First-principles data

Formula; Symmetry; Case; expt.; Theory; Remark; Result
initially clean MgO(100) with 2.8 adsorbed HBr molecules per nm²; -; 1.41 nm² supercell; -; r2SCAN+rVV10; a rebuilt layer, which a real surface needn't reach; broken back-bond count per simulation cell 4
clean (110)-oriented NiAl surface; -; "surface Ni atom (bonded to 6 Al and 4 Ni, and to In of the adsorbate; 0.2 Å below the adsorbate-free surface's top heavy atom; one of 2 alike) beside reacted InMe3 (split into C2H6In (on Al and Ni) and CH3 (on Al and Ni)), adsorbed at an areal density of 1.08/nm²"; -; r2SCAN ΔSCF on r2SCAN+rVV10 geometries; "its lab check passed, but had no case like this; other products may be lower"; "E_B(Ni 2p3/2) (E_F = 0, calibrated to one experimental line) 852.79 eV; XPS chemical shift of Ni 2p3/2 from the substrate component -0.08 eV; Ni 2p3/2 CLS in the initial-state approximation, relative to the substrate peak -0.12 eV; Ni 2p3/2 final-state shift vs. the substrate line 0.04 eV"
hydroxylated bixbyite In2O3(111), with 3.4 bridging OH per nm²; -; "band of the bend of OH bonded to three In (the higher in wavenumber of 2 such; one mode per cell) at the reacting site before the step O-H* + MoO2Cl2 → O-MoO2Cl* + HCl, 1.8 nm² cell"; -; rev-vdW-DF2; such values missed their lab check in r2SCAN+rVV10; harmonic vibrational frequency 638 1/cm
the gas-phase ion-pair formation e⁻ + C2H → CH⁺ + C⁻ + e⁻; -; parent molecule: ethynyl radical; -; r2SCAN-D4//ωB97X-D3(BJ); not checked against measurements; 0 K thermochemical threshold energy 17.25 eV
the reaction Ru(Me-amd)2(CO)* → Ru(Me-amd)(CO)* + Me-amd* on Ru(10-15); -; Me-amd: N,N'-dimethylacetamidinate; -; RPBE//rev-vdW-DF2; this method puts whole depositions too far uphill; ΔE_rxn (species adsorbed separately) -1.09 eV
gaseous Rh(CH2CHCHCH2)(SiH3); -; -; -; ωB97X-D3(BJ); -; net dipole moment 1.38 D
beta-silicon nitride; P6_3/m, No. 176; antimony substituting for silicon (Sb_{Si}), total magnetic moment 1 μB for q = 0 and 0 μB for q = -1, metastable configuration at q = -1; -; DD-r2SCAN + one-dimensional multiphonon theory with HSE06 coupling; "one charge is never the lowest (negative U); depends on where the coupling is taken; such values missed their lab check badly, and real capture can be far faster"; electron capture cross section by direct multiphonon emission at 300 K for the defect in charge state 0 3.4e-18 cm²
diamond cubic silicon; -; antimony-chlorine pair (Sb_{Si}–Cl_{i}), net spin moment: 0 μB for charge +2, 1 μB for charge +1; -; DD-r2SCAN; "one charge is never the lowest (negative U); the pair isn't bound at some charges"; "configuration coordinate displacement ΔQ for the +2/+1 transition 2.16 amu^½ Å; largest atomic displacement between the +2 and +1 charge states 0.33 Å"
gaseous HfHF3; -; name: trifluorohydridohafnium; -; CCSD(T)//ωB97X-D3(BJ); not checked against measurements; "vertical ionization potential 11.99 eV; adiabatic ionisation energy 11.09 eV; EA (adiabatic) 0.23 eV; anion VDE 1.57 eV"
fourth transition state in the aqueous cleavage of the Si-Ge bond of SiH2(GeH3)-GeH3 (a cluster model of SiGe) by HF2⁻ with NH4⁺; -; "3 further explicit waters, etchant at 1 mol/L, its parts already together, associative path; at this point: H transfer"; -; ωB97M-V/SMD//B3LYP-D4; -; "net atomic charge of the silicon centre from intrinsic atomic orbitals 0.99 e; intrinsic atomic orbital (IAO) charge of the departing germanium -0.23 e"
gaseous LuOCl⁻; -; doublet, anion of: chlorooxolutetium; -; ωB97X-D3(BJ); -; "d(Lu–O) 1.830 Å; d(Lu–Cl) 2.535 Å; angle Cl-Lu-O 119 degrees"
α-AlF3(11-20); -; ligand transfer F* + Sn(acac)2 → acac* + SnF(acac), which hands acac to a top Al atom (originally bonded to 5 F), 1.39 nm² cell; -; r2SCAN+rVV10; not checked against measurements; "adsorption energy before reaction (negative if bound) -2.59 eV; energy change of reaction, separated reactants to products after desorption -1.74 eV; energy of reaction from the isolated reactants to the adsorbed products, without desorption -2.05 eV; energy to desorb the gaseous product 0.31 eV"
oxygen vacancy near the a-Al2O3/a-SiO2 interface; -; distance to interface 1 = 5.2 Å, in a-Al2O3, Al coordination number 4; -; HISS; "one site in one model; a metastable level in HSE06; the glass itself may hold the carrier; the same calculation in HSE06 missed its lab check"; (0/-1) charge transition level above the a-Al2O3 VBM 6.14 eV
A15 Mo3Ge; -; -; a = 4.933 Å (A15); DFT (r2SCAN); -; length of lattice vector a 4.934 Å
gas-phase reaction AlI3 + H2S → AlI2(SH) + HI; -; -; -; ωB97M-V//PBE0-D3(BJ); not checked against measurements; "reaction enthalpy at 298 K 30.7 kJ/mol; Gibbs free energy of reaction at 298 K and 1 bar 28 kJ/mol; Gibbs free energy of reaction at 500 K and 1 bar 25 kJ/mol; Gibbs free energy of reaction at 700 K and 1 bar 22 kJ/mol"
gas-phase dissociative electron attachment e⁻ + NiCpH → NiH⁻ + Cp; -; -; -; ωB97M-V//ωB97X-D3(BJ); "not checked against measurements; a ground state's spin is unsure"; 0 K thermochemical threshold energy 2.37 eV